HISS gives the point defect Y_Sr in In4PdSr in P2_1/m (1 in 4) a near-Fermi-level density of states (DOS, window half-width ≈ 0.4 eV) of 0.299 states/eV per atom.
hybrid DFT (HSE06) predicts that the (11-20) surface of SnCdPb2Te4 in R3m (4.5 Å film) has a surface energy of 0.1 J m-2.
r²SCAN+SOC gives the (110) surface of IrYGe in Pnma (7.2 Å film) a vacuum work function of 3.8 eV.
DFT (r2SCAN) gives yttrium pyrogermanate in C2/m a theoretical E_gap of 4.7 eV.
vdW-DF3-opt2 gives a sheet of Ge2SnF8 in C2/m (3 layers) an electron affinity (EA) of 3.9 eV.
DFT (r2SCAN) gives the point defect As_Se (next to 3 Cd and 1 Mg) in Cd5MgS2Se4 in R3 (1 in 8) (remark: doubtful) a theoretical widest DOS gap near the Fermi level EF of 0.620 eV.
DFT-PBEsol predicts that the point defect Pt_Ni^0 (next to 5 Ni, 5 Pd and 1 Pt) in Ni3PdPt in C2/m (30-atom cell, from the pure elements) has a ΔEf of -0.1 eV.
vdW-DF3-opt2 predicts that the (10-10) surface of LaPdPb in P-62m (6.7 Å film) has a near-Fermi-level density of states (DOS, window half-width ≈ 0.2 eV) of 0.862 states/eV per atom.
DFT-PBEsol predicts that the (100) surface of Ag3In in Pmmn (4.7 Å film) has a vacuum work function of 4.3 eV.
mTASK gives a neutral P-on-As antisite (site 2 of 2) in InGa7P6As2 in Cm (32-atom cell) a theoretical widest DOS gap near the Fermi level EF of 2.290 eV and a theoretical electronic gap between occupied and empty levels of 2.290 eV.
r²SCAN+SOC gives the point defect Ti_Ru^0 (next to 1 Ga, 6 Ru and 7 Ti) in GaRu3Ti2 in P-3m1 (36-atom cell) a near-Fermi-level density of states (DOS, window half-width ≈ 0.4 eV) of 0.492 states/eV per atom.
DFT (r2SCAN) gives the point defect O_i^0 in AlInSc4N6 in P2/m (24-atom cell) a displacement d_max of the most displaced host atom of 0.549 Å.